[the study of doping limits (r²SCAN+rVV10, against HSE06's band edges)] ordered Sn₀.₅Ge₀.₅Se (Pmc2₁): p-type doping limit above the VBM = -0.16 eV, n-type Fermi-level pinning position below the conduction band edge = 0.35 eV
[the study of doping limits (r²SCAN, against HSE06's band edges)] CdAg₂SiS₄ (P2₁/c): p-type doping limit above the VBM = 0.40 eV, n-type Fermi-level pinning position below the conduction band edge = 1.10 eV, doping limit (lesser of n-type and p-type) = 0.40 eV
[the study of doping limits (r²SCAN+rVV10, against HSE06's band edges)] BaGeN₂ (Cmce): p-type doping limit above the VBM = 0.89 eV
[the study of doping limits (r²SCAN+rVV10, against HSE06's band edges)] Rb4SnGeSi2 (I-4): p-type doping limit above the VBM = -0.02 eV, n-type Fermi-level pinning position below the conduction band edge = -0.11 eV
[the study of doping limits (r²SCAN+rVV10, against HSE06's band edges)] SbAsSe3 (P21/c): p-type doping limit above the VBM = 0.07 eV, n-type Fermi-level pinning position below the conduction band edge = 0.33 eV
[the study of doping limits (r²SCAN, against HSE06's band edges)] ordered In₀.₆₂₅Ga₀.₂₅Al₀.₁₂₅As (P-4): p-type doping limit above the VBM = -0.44 eV, n-type Fermi-level pinning position below the conduction band edge = -0.90 eV
[the study of doping limits (r²SCAN+rVV10, against HSE06's band edges)] Zr₂GeAsS₄ (P-3m1): p-type doping limit above the VBM = -0.41 eV, n-type Fermi-level pinning position below the conduction band edge = -0.46 eV
[the study of doping limits (r²SCAN, against HSE06's band edges)] Ba2Zr2TiO8 (Cm): p-type doping limit above the VBM = 1.22 eV, n-type Fermi-level pinning position below the conduction band edge = -0.01 eV
[the study of doping limits (r²SCAN, against HSE06's band edges)] CaSrRbNF₂ (P3m1): p-type doping limit above the VBM = 0.93 eV, n-type Fermi-level pinning position below the conduction band edge = 1.13 eV, doping limit (lesser of n-type and p-type) = 0.93 eV
[the study of doping limits (r²SCAN+rVV10, against HSE06's band edges)] Sr3TeSe2 (Immm): p-type doping limit above the VBM = -0.46 eV, n-type Fermi-level pinning position below the conduction band edge = -1.35 eV, higher of the two doping limits, each measured into the gap from its band edge = -0.46 eV
[the study of doping limits (r²SCAN, against HSE06's band edges)] Al₂MgSiN₄ (I-42m): p-type doping limit above the VBM = 1.95 eV, n-type Fermi-level pinning position below the conduction band edge = 0.01 eV
[the study of doping limits (r²SCAN+rVV10, against HSE06's band edges)] Al₄MgLi₂Te₈ (P-4): p-type doping limit above the VBM = 0.90 eV, n-type Fermi-level pinning position below the conduction band edge = 1.34 eV, doping limit (lesser of n-type and p-type) = 0.90 eV
[the study of doping limits (r²SCAN, against HSE06's band edges)] ordered In₀.₈Ga₀.₂Sb₀.₂As₀.₈ (I-4): p-type doping limit above the VBM = -0.52 eV, n-type Fermi-level pinning position below the conduction band edge = -1.06 eV
[the study of doping limits (r²SCAN, against HSE06's band edges)] thallium(I) orthovanadate (P6₃): p-type doping limit above the VBM = 0.52 eV
[the study of doping limits (r²SCAN, against HSE06's band edges)] titanium dioxide(B) (C2/m): p-type doping limit above the VBM = 1.77 eV, n-type Fermi-level pinning position below the conduction band edge = -0.59 eV
[the study of doping limits (r²SCAN+rVV10, against HSE06's band edges)] ordered CuAl₅Te₀.₂₅S₇.₇₅ (P1): p-type doping limit above the VBM = 1.04 eV, n-type Fermi-level pinning position below the conduction band edge = 0.74 eV, doping limit (lesser of n-type and p-type) = 0.74 eV